crystal	symmetry	case	theory	remark	formation energy [eV per atom]
Ti2ZrBa3Se9	P4mm	-	SevenNet-l3i5 (machine-learned potential)	-	-1.49
WTa3C2	P-3m1	12% unlike-species pairs, P-3m1 ordering	r²SCAN	-	-0.54
BaCaMn2Bi4	P4mm	-	PBEsol	not the ground state	-0.26
Pt2RuMo3Si3	P3m1	-	rSCAN	doubtful: it includes the strain energy of another functional's geometry	-0.16